HISS run on m-HfO2, Ir_i defect, net spin 1 μB at charge 0 and 0 μB at charge -1, in a metastable form at charge 0 (remark: one charge is never the lowest (negative U); such values missed their lab check) finished: lattice relaxation energy in charge state 0, starting from the relaxed structure of charge state -1 = 1.12 eV, Huang–Rhys factor S for relaxation in charge state 0 from the geometry of charge state -1 = 32, ħω_eff, charge state q = 0, along the 0/-1 configuration coordinate = 29 meV, lattice relaxation energy in charge state -1, starting from the relaxed structure of charge state 0 = 1.20 eV, Huang–Rhys factor S for relaxation in charge state -1 from the geometry of charge state 0 = 33, ħω_eff, charge state q = -1, along the 0/-1 configuration coordinate = 31 meV